First-principles data

With DFT-PBEsol, we obtain for Sr2ZrTiO6 [P4/mmm, No. 123] (67% unlike-species pairs, P4/mmm ordering) a density of 5.272 g/cm³ and a mean distance to the nearest neighbour of 2.140 Å.
With DFT-PBE, we obtain for La2MnVO6 [Fm-3m, No. 225] (remark: not the ground state) a density of 6.616 g/cm³, a mean distance to the nearest neighbour of 2.103 Å, a lattice constant a of 7.838 Å and a mean distance from the V site to its 6 nearest neighbours of 1.927 Å.
Calculations on In2GaAlS6 [Cm, No. 8] with DFT-PBE yield a density of 3.971 g/cm³, a mean distance to the nearest neighbour of 2.413 Å, a lattice constant a of 15.87 Å, a lattice constant b of 3.789 Å, a lattice constant c of 7.392 Å and a β of the conventional cell of 102.6 °.
With r2SCAN+rVV10, we obtain for WCl6 [Im-3m, No. 229] (under biaxial strain of +0.5% in the (001) plane) a density of 2.743 g/cm³, a mean distance to the nearest neighbour of 2.290 Å, a shortest distance from W to its first shell of neighbours of 2.289 Å, a longest distance from W to its first shell of neighbours of 2.290 Å and a strain normal to the (001) plane of 0.047 %. Experimentally, unstrained WCl6 (R-3) has a density of 3.52 g/cm³ (288 to 298 K).
With DFT-PBE, we obtain for β-Ni3Sb [Fm-3m, No. 225] a density of 9.472 g/cm³, a mean distance to the nearest neighbour of 2.569 Å, a lattice constant a of 5.933 Å and a mean distance from the Sb site to its 8 nearest neighbours of 2.569 Å. As measured, it has a = 6.05 Å (cubic).
With DFT-PBEsol, we obtain for wurtzite BeO a density of 3.014 g/cm³, a mean distance to the nearest neighbour of 1.646 Å, a lattice constant a of 2.696 Å, a lattice constant c of 4.378 Å and a mean distance from the O site to its 4 nearest neighbours of 1.648 Å. Experiment gives BeO (P63mc) a density of 3.025 g/cm³ (given as specific gravity) and a = 2.693, c = 4.395 Å (bromellite).
Calculations on V2TaMoP4 [P-6m2, No. 187] with DFT-PBE yield a density of 7.279 g/cm³, a mean distance to the nearest neighbour of 2.427 Å, a lattice constant a of 3.216 Å, a lattice constant c of 25.60 Å and a mean distance from the V site to its 6 nearest neighbours of 2.403 Å.
Calculations on Na3AsS4 [P-43m, No. 215] with DFT-PBEsol yield a density of 1.421 g/cm³, a mean distance to the nearest neighbour of 2.412 Å, a lattice constant a of 6.826 Å and a mean distance from the As site to its 4 nearest neighbours of 2.182 Å.
With DFT-PBEsol, we obtain for PbC [R-3m] a density of 8.730 g/cm³, a mean distance to the nearest neighbour of 1.894 Å, a lattice constant a of 3.576 Å, a lattice constant c of 22.60 Å and a mean distance from the Pb site to its 3 nearest neighbours of 2.480 Å.
With rVV10, we obtain for PtGeSe2 [P4mm, No. 99] a density of 7.651 g/cm³, a mean distance to the nearest neighbour of 2.575 Å, a lattice constant a of 4.810 Å, a lattice constant c of 3.992 Å and a mean distance from the Pt site to its 4 nearest neighbours of 2.508 Å.
Calculations on Mg2In3As3 [P4mm, No. 99] with DFT-PBEsol yield a density of 5.927 g/cm³, a mean distance to the nearest neighbour of 2.939 Å, a lattice constant a of 4.376 Å, a lattice constant c of 9.040 Å and a mean distance from the Mg site to its 12 nearest neighbours of 3.147 Å.
With DFT-PBEsol, we obtain for PbCdTe2 [Cm] a density of 6.341 g/cm³, a mean distance to the nearest neighbour of 2.877 Å, a lattice constant a of 14.01 Å, a lattice constant b of 4.648 Å, a lattice constant c of 18.87 Å and a β of the conventional cell of 101.5 °.
Calculations on PbCuTiO4 [I4mm] with DFT-PBE yield a density of 6.985 g/cm³, a mean distance to the nearest neighbour of 2.044 Å, a lattice constant a of 3.683 Å, a lattice constant c of 13.41 Å and a mean distance from the Pb site to its 8 nearest neighbours of 2.872 Å.
Calculations on NbRuCo2 [P4/mmm] with DFT-PBE yield a density of 10.01 g/cm³, a mean distance to the nearest neighbour of 2.633 Å, a lattice constant a of 3.731 Å, a lattice constant c of 3.717 Å and a mean distance from the Nb site to its 12 nearest neighbours of 2.635 Å.
Calculations on Zn2SnTe3 [P3m1, No. 156] with rev-vdW-DF2 yield a density of 5.218 g/cm³, a mean distance to the nearest neighbour of 2.722 Å, a lattice constant a of 4.354 Å, a lattice constant c of 12.26 Å and a mean distance from the Sn site to its 4 nearest neighbours of 3.127 Å.
With DFT-PBEsol, we obtain for ZrHfO4 [I-4m2, No. 119] a density of 6.602 g/cm³, a mean distance to the nearest neighbour of 2.057 Å, a lattice constant a of 3.986 Å, a lattice constant c of 10.56 Å and a mean distance from the Hf site to its 6 nearest neighbours of 2.072 Å.
With DFT-PBEsol, we obtain for β-Si3N4 [P63/m] a density of 3.151 g/cm³, a mean distance to the nearest neighbour of 1.741 Å, a lattice constant a of 7.648 Å, a lattice constant c of 2.919 Å and a shortest distance from Si to another atom of 1.738 Å. In experiments on Si3N4 (P63/m), the density is 3200 kg/m³ (β) and a = 7.608, c = 2.911 Å (β (hP14)).
With DFT-PBEsol, we obtain for Nb6AlIn [Pm-3, No. 200] a density of 8.269 g/cm³, a mean distance to the nearest neighbour of 2.608 Å, a lattice constant a of 5.198 Å and a mean distance from the Al site to its 12 nearest neighbours of 2.886 Å.
Calculations on Lu3ZrTe4 [Pm-3m, No. 221] with DFT (r2SCAN) yield a density of 8.722 g/cm³, a mean distance to the nearest neighbour of 2.993 Å, a lattice constant a of 5.986 Å and a mean distance from the Te site to its 6 nearest neighbours of 2.993 Å.
With DFT-PBEsol, we obtain for Pt2VSi [P2_1/m, No. 11] a density of 13.52 g/cm³, a mean distance to the nearest neighbour of 2.447 Å, a lattice constant a of 4.883 Å, a lattice constant b of 4.399 Å, a lattice constant c of 5.433 Å and a β of the conventional cell of 99.11 °.
With DFT-PBE, we obtain for cubic LaAlO3 [Pm-3m, No. 221] (uniaxial strain ∥ [001]: +2%) a density of 6.359 g/cm³, a mean distance to the nearest neighbour of 2.062 Å, a shortest distance from Al to its first shell of neighbours of 1.895 Å, a longest distance from Al to its first shell of neighbours of 1.943 Å and a mean transverse strain of -0.526 %. When unstrained LaAlO3 (rhombohedral perovskite, R-3c) is measured, the density is 6.51 g/cm³.
With DFT-PBE, we obtain for KF [Fm-3m, No. 225] a density of 2.422 g/cm³, a mean distance to the nearest neighbour of 2.711 Å, a lattice constant a of 5.422 Å and a mean distance from the K site to its 6 nearest neighbours of 2.711 Å. In experiments on it, the density is 2.5 g/cm³ (specific gravity) and a = 5.351 Å (rock salt).
Calculations on In3NPAs [P3m1, No. 156] with DFT-PBEsol yield a density of 5.660 g/cm³, a mean distance to the nearest neighbour of 2.375 Å, a lattice constant a of 3.977 Å, a lattice constant c of 9.946 Å and a mean distance from the In site to its first shell of neighbours of 2.450 Å.
Calculations on TiGe [P63/mmc] with DFT (LDA) yield a density of 4.939 g/cm³, a mean distance to the nearest neighbour of 2.479 Å, a lattice constant a of 4.344 Å, a lattice constant c of 4.959 Å and a mean distance from the Ti site to its 4 nearest neighbours of 2.494 Å. In the lab, TiGe (orthorhombic, Pmm2) shows a density of 5.86 g/cm³.